Computed values

compound  symmetry  method  magnetization M [μB/atom]
Mn3Fe(PO4)6  R3  r2SCAN+U  0.32